Computed values

| Crystal | Space group | System | Theory | Remark | Result |
|---|---|---|---|---|---|
| α-quartz silicon(IV) oxide | - | Mg-for-Si substitution complexed with a Zr-for-Si substitution | DFT-HSE06 | - | metastable (-1/-2) thermodynamic transition level above the valence band edge 3.48 eV; metastable (-1/-2) thermodynamic transition level below the conduction band edge 4.30 eV |
| α-aluminum(III) oxide | R-3c | F-for-O substitution complexed with a F-for-O substitution | DFT-HSE06 | - | metastable (+2/+1) thermodynamic transition level above the valence band edge 6.92 eV; metastable (+2/+1) thermodynamic transition level below the conduction band edge 1.19 eV; metastable (+1/0) thermodynamic transition level above the valence band edge 6.28 eV; metastable (+1/0) thermodynamic transition level below the conduction band edge 1.82 eV; metastable (0/-1) thermodynamic transition level above the valence band edge 7.80 eV; metastable (0/-1) thermodynamic transition level below the conduction band edge 0.30 eV |
| β-gallium sesquioxide | - | S-for-O substitution complexed with the O self-interstitial | DFT-HSE06 | S_O–O_i(+2) has rearranged away from the named sites | metastable (+2/+1) thermodynamic transition level above the valence band edge 2.50 eV; metastable (+2/+1) thermodynamic transition level below the conduction band edge 1.69 eV |
| HfO2 | Pca21 | Sr on Hf's site next to Ta on Hf's site | DFT-r2SCAN | - | metastable (0/-1) thermodynamic transition level above the valence band edge 0.25 eV; metastable (-2/-3) thermodynamic transition level above the valence band edge 4.65 eV |